Simulation summary

zinc-blende InAs (space group F-43m), Sn on As's site, charge -1, no free-carrier scattering, 1e20 defects/cm³ by HSE06 (partly with r2SCAN force constants) + T-matrix and Boltzmann transport (remark: the same calculation in r2SCAN missed its lab check on dopants that give free carriers; the defect's scattering is probably a little low) => phonon thermal conductivity at 300 K with defect-induced force-constant changes but no mass difference 21.2 W/m·K